HfPtAu (space group P4/nmm), (112) surface by r²SCAN -> surface energy 1.84 J/m2